Calculated properties

HISS predicts that W on Al's site in alpha-Al2O3 (R-3c) (net spin 3 μB at charge 0 and 2 μB at charge -1) (remark: a lower electronic state was found; a lower state was found; such values missed their lab check) has a Franck–Condon shift d_FC in charge state 0, from the geometry of charge state -1 of 1.42 eV, a S (q = 0, from the q = -1 geometry) of 25, an effective phonon frequency ħΩ for charge state 0 in the 0/-1 configuration coordinate diagram of 48 meV, a Franck–Condon shift d_FC in charge state -1, from the geometry of charge state 0 of 1.23 eV, a S (q = -1, from the q = 0 geometry) of 22 and an effective phonon frequency ħΩ for charge state -1 in the 0/-1 configuration coordinate diagram of 45 meV.
DD-r²SCAN gives Ga on Zr's site in monoclinic ZrO2 (P21/c) (net spin 2 μB at charge +1 and 1 μB at charge 0, in a metastable form at charge 0) (remark: the same atoms are lower as another defect; from an extrapolated curve; such values missed their lab check) a Franck–Condon shift d_FC in charge state +1, from the geometry of charge state 0 of 1.34 eV and a S (q = +1, from the q = 0 geometry) of 40.
DFT-HSE06 gives a hafnium vacancy complexed with an oxygen vacancy in monoclinic HfO2 (on the O site with 3 Hf neighbours at a mean 2.08 Å, net spin 1 μB at charge -1 and 0 μB at charge -2) (remark: one charge is never the lowest (negative U); such values missed their lab check) a Franck–Condon shift d_FC in charge state -1, from the geometry of charge state -2 of 1.26 eV, a S (q = -1, from the q = -2 geometry) of 37, an effective phonon frequency ħΩ for charge state -1 in the -1/-2 configuration coordinate diagram of 29 meV, a Franck–Condon shift d_FC in charge state -2, from the geometry of charge state -1 of 1.65 eV, a S (q = -2, from the q = -1 geometry) of 46 and an effective phonon frequency ħΩ for charge state -2 in the -1/-2 configuration coordinate diagram of 32 meV.
DFT-r2SCAN predicts that a bismuth substitutional complexed with a silicon interstitial in c-Si (net spin 1 μB at charge +2 and 0 μB at charge +1, in a metastable form at charge +2) (remark: one charge is never the lowest (negative U); the pair isn't bound at some charges; from an extrapolated curve; such values missed their lab check) has a Franck–Condon shift d_FC in charge state +1, from the geometry of charge state +2 of 0.40 eV.
DD-r²SCAN predicts that carbon at the silicon position complexed with an oxygen vacancy in α-quartz SiO2 (net spin 1 μB at charge +1 and 0 μB at charge 0, in a metastable form at charge 0) (remark: one charge is never the lowest (negative U); such values missed their lab check) has a Franck–Condon shift d_FC in charge state +1, from the geometry of charge state 0 of 3.98 eV and a Franck–Condon shift d_FC in charge state 0, from the geometry of charge state +1 of 3.07 eV.
DFT-r2SCAN gives a silicon antisite on the nitrogen site complexed with hydrogen in an interstitial position in β-Si3N4 (on the N site with 3 Si neighbours at a mean 1.74 Å, net spin 1 μB at charge +1 and 0 μB at charge 0) (remark: one charge is never the lowest (negative U); such values missed their lab check) a Franck–Condon shift d_FC in charge state +1, from the geometry of charge state 0 of 1.01 eV, a S (q = +1, from the q = 0 geometry) of 21, an effective phonon frequency ħΩ for charge state +1 in the +1/0 configuration coordinate diagram of 42 meV, a Franck–Condon shift d_FC in charge state 0, from the geometry of charge state +1 of 1.37 eV, a S (q = 0, from the q = +1 geometry) of 27 and an effective phonon frequency ħΩ for charge state 0 in the +1/0 configuration coordinate diagram of 45 meV.
DFT-r2SCAN gives an indium vacancy complexed with fluorine in an interstitial position in bixbyite In2O3 (on the In site with 6 O neighbours at a mean 2.19 Å, net spin 2 μB at charge 0 and 1 μB at charge -1) (remark: the same atoms are lower as another defect; one charge is never the lowest (negative U); such values missed their lab check) a Franck–Condon shift d_FC in charge state 0, from the geometry of charge state -1 of 0.94 eV, a S (q = 0, from the q = -1 geometry) of 33, an effective phonon frequency ħΩ for charge state 0 in the 0/-1 configuration coordinate diagram of 24 meV and an effective phonon frequency ħΩ for charge state -1 in the 0/-1 configuration coordinate diagram of 28 meV.
DFT-HSE06 predicts that iron at the gallium position complexed with a nitrogen vacancy in hexagonal GaN (net spin 5 μB at charge +3 and 4 μB at charge +2, in a metastable form at charge +3) (remark: one charge would lose its carrier to a band; such values missed their lab check) has a Franck–Condon shift d_FC in charge state +3, from the geometry of charge state +2 of 0.43 eV, a S (q = +3, from the q = +2 geometry) of 12, an effective phonon frequency ħΩ for charge state +3 in the +3/+2 configuration coordinate diagram of 27 meV, a Franck–Condon shift d_FC in charge state +2, from the geometry of charge state +3 of 0.43 eV, a S (q = +2, from the q = +3 geometry) of 12 and an effective phonon frequency ħΩ for charge state +2 in the +3/+2 configuration coordinate diagram of 27 meV.
DFT-r2SCAN predicts that nitrogen at the arsenic position complexed with an arsenic vacancy in zincblende GaAs (F-43m) (net spin 0 μB at charge +3 and 1 μB at charge +2) (remark: one charge is never the lowest (negative U); one charge would lose its carrier to a band; such values missed their lab check) has a Franck–Condon shift d_FC in charge state +3, from the geometry of charge state +2 of 0.43 eV, a S (q = +3, from the q = +2 geometry) of 34, an effective phonon frequency ħΩ for charge state +3 in the +3/+2 configuration coordinate diagram of 12 meV, a Franck–Condon shift d_FC in charge state +2, from the geometry of charge state +3 of 0.32 eV, a S (q = +2, from the q = +3 geometry) of 28 and an effective phonon frequency ħΩ for charge state +2 in the +3/+2 configuration coordinate diagram of 11 meV.
DFT-HSE06 gives chlorine at the carbon position complexed with fluorine in an interstitial position in 4H-SiC (P63mc) (on the hexagonal site of C, net spin 1 μB at charge +1 and 0 μB at charge 0) (remark: such values missed their lab check) a Franck–Condon shift d_FC in charge state +1, from the geometry of charge state 0 of 0.42 eV, a S (q = +1, from the q = 0 geometry) of 7.1, an effective phonon frequency ħΩ for charge state +1 in the +1/0 configuration coordinate diagram of 52 meV, a Franck–Condon shift d_FC in charge state 0, from the geometry of charge state +1 of 0.27 eV, a S (q = 0, from the q = +1 geometry) of 4.4 and an effective phonon frequency ħΩ for charge state 0 in the +1/0 configuration coordinate diagram of 50 meV.
DFT-r2SCAN predicts that lithium at the gallium position complexed with an oxygen vacancy in beta-Ga2O3 (C2/m) (on the Ga site with 4 O neighbours at a mean 1.84 Å and the O site with 3 Ga neighbours at a mean 1.91 Å, net spin 1 μB at charge +1 and 0 μB at charge 0) (remark: from an extrapolated curve; such values missed their lab check) has a Franck–Condon shift d_FC in charge state +1, from the geometry of charge state 0 of 0.73 eV and a S (q = +1, from the q = 0 geometry) of 18.
DFT-HSE06 predicts that Hf on Al's site in wurtzite AlN (P63mc) (net spin 1 μB at charge 0 and 2 μB at charge -1) (remark: the spin is unsure; such values missed their lab check) has a Franck–Condon shift d_FC in charge state 0, from the geometry of charge state -1 of 0.93 eV, a S (q = 0, from the q = -1 geometry) of 23, an effective phonon frequency ħΩ for charge state 0 in the 0/-1 configuration coordinate diagram of 35 meV, a Franck–Condon shift d_FC in charge state -1, from the geometry of charge state 0 of 0.79 eV, a S (q = -1, from the q = 0 geometry) of 19 and an effective phonon frequency ħΩ for charge state -1 in the 0/-1 configuration coordinate diagram of 35 meV.